| formula | symmetry | system | method | remark | result | experimental value |
|---|---|---|---|---|---|---|
| Co4AsP3S4 | Cm | - | GW (G₀W₀@r2SCAN) | doubtful | calculated band gap 1.09 eV | - |
| magnesium orthosilicate(010) | Fddd | 7.0 Å thick film | optB88-vdW | doubtful: it includes the strain energy of another functional's geometry | surface energy per unit area 1.18 J/m^2 | - |
| ordered Zn0.5Cd0.5Ac2O4 | Cmmm | - | SG4 | doubtful: the cell and its end members may not have kept one structure | energy of mixing ΔE_mix (reference states: ZnAc2O4 and CdAc2O4, both in space group I4/mmm) -1.149 meV atom⁻¹ | - |
| zircon-type BVO(100) | - | 11.0 Å thick film | DFT-PBEsol | - | conduction band minimum below the vacuum level 4.97 eV | - |
| Co-Ga-Al compound CoGa2Al6 | P-62m | (10-10) facet, 5.9 Å thick film | DFT-PBEsol | - | surface energy per unit area 1.07 J/m^2 | - |
| zircon-type holmium phosphate(110) | - | 9.8 Å thick film | DFT-r2SCAN | - | largest on-site spin moment 3.903 μB | - |
| RbTbS2 | R-3m | - | r2SCANh | doubtful: the k-points may have missed a band edge, or a crossing of bands | calculated widest band gap in the vicinity of the Fermi level 3.662 eV; calculated energy gap between occupied and unoccupied states 3.662 eV | - |
| La3Sb2S(10-10) | P-3m1 | 15.3 Å thick film | BEEF-vdW | - | electron work function 3.33 eV | - |
| strontium scandium oxide Sr2Sc2O5 | C2/m | (001) facet, 11.1 Å thick film | DFT-PBEsol | - | calculated band gap 3.38 eV | - |
| La-Au-Ag-Ga compound LaAu4AgGa2 | R-3m | neutral La self-interstitial, supercell size: 32 atoms, reference: pure elements | PET-OMat-S (machine-learned potential) | - | E_form 0.87 eV | - |
| Ag2Cu4O7F | C2 | dopants far apart | PBEsol+D3(BJ) | doubtful: it includes the strain energy of another functional's geometry | pair interaction energy E_int (negative values indicate attraction) -0.075 eV | - |
| calcium ruthenium iridium silicide CaRuIrSi2 | I-4m2 | (100) facet, 6.2 Å thick film | rev-vdW-DF2 | - | electron work function 4.43 eV | - |
| Bi2Sb2Te3(11-20) | R-3m | 6.6 Å thick film | DFT-HSE06 | - | calculated band gap 0.00 eV | - |
| ordered Mg0.5Zn0.5S0.5Se0.5(11-20) | R3m | 4.0 Å thick film | PET-OMAD-S+D3(BJ) (machine-learned potential) | - | surface energy per unit area 0.66 J/m^2 | - |
| Sr-Pd-Sn compound Sr3Pd2Sn3 | C2/m | (010) facet, 4.7 Å thick film | DFT-PBEsol | - | electron work function 3.13 eV | - |
| chromium tetraphosphide(001) | C2/c | 5.3 Å thick film | PET-OMat-S (machine-learned potential) | - | surface energy per unit area 0.78 J/m^2 | - |
| Nb-V-Pt compound Nb6VPt | I4/mmm | neutral vacant vanadium site, 32-site supercell | r2SCAN+SOC | - | N(E) within ~0.4 eV of EF 0.920 states/eV per atom | - |
| Mg-Ir-Zn compound MgIr2Zn6 | - | slab model of the (11-20) surface, ~7 Å thick ({10-10} of the parent hexagonal lattice), outermost Zn replaced by Cd | DFT-r2SCAN | - | electron work function 4.17 eV | - |
| calcium lanthanum zirconium oxide CaLa2ZrO6 | P2_1/c | (010) facet, 12.0 Å thick film | r2SCAN+D3(BJ)-ATM | - | conduction band minimum below the vacuum level 1.74 eV | - |
| thallium indium bromide Tl4InBr5 | I4/m | (100) facet, 20.7 Å thick film | DFT-PBEsol | - | calculated Eg^dir 1.780 eV | - |
| GeS2 | Pc | - | DFT (LDA) | - | calculated widest band gap in the vicinity of the Fermi level 2.249 eV; calculated energy gap between occupied and unoccupied states 2.249 eV | GeS2 (amorphous, glass): optical gap 3.2 eV (approximate) |
| lithium titanium pyrophosphate | P2_1 | neutral vacant O site (site 6 of 7), 44-site supercell | DFT-r2SCAN | - | mean radial shift ⟨Δr⟩ of the defect's first neighbours (negative if inward) -0.246 Å; greatest distance moved by any host atom 0.515 Å | - |
| AgAl3As2Te2 | P-4m2 | S substituting for Te, 1-in-8 replacement | HISS | - | calculated widest band gap in the vicinity of the Fermi level 1.733 eV; calculated energy gap between occupied and unoccupied states 1.733 eV | - |
| TiCoAl | Cmcm | (001) surface, 8.0 Å film | DFT-PBEsol | - | N(E) within ~0.2 eV of EF 0.856 states/eV per atom | - |
| Zr6IrTeSe | P-62c | - | DFT-r2SCAN | - | volume 21.0 Å3/atom | - |
| Mo-Ru-Ni compound MoRu2Ni2 | Fmm2 | - | MS2 | - | N(E) within ~0.4 eV of EF 1.185 states/eV per atom | - |
| Mg-Hf-In compound Mg2HfIn | P4/mmm | Nb substituting for Hf, 1-in-8 replacement | HSE12s | - | N(E) within ~0.4 eV of EF 0.358 states/eV per atom | - |
| Mg-Ta-Fe compound MgTa3Fe8 | Cm | neutral vacant Fe site (site 2 of 4), supercell size: 36 atoms, reference: pure elements | DFT-PBEsol | doubtful: it relaxed to a cell whose proportions differ from the given one's by over 8% | E_form 2.19 eV | - |
| Zr4InC2Se | P-6m2 | neutral In on the Se site, supercell size: 32 atoms, reference: pure elements | TM | doubtful: it includes the strain energy of another functional's geometry | E_form 3.83 eV | - |
| CrSiTe3 | R-3 | Ge substituting for Si, 1 in 6 | r2SCAN+D3(BJ) | - | substitutional energy 0.13 eV | - |
| calcium platinum gold oxide CaPt2AuO6 | C2/m | F substituting for O (3-fold site), 1-in-18 replacement | DFT-PBEsol | - | substitutional energy 0.31 eV | - |
| magnesium beryllium zinc telluride MgBeZn2Te4 | P3m1 | neutral vacant Te site (next to 3 Mg and 1 Zn), supercell size: 32 atoms, reference: pure elements | DFT-PBEsol | - | E_form 2.70 eV | - |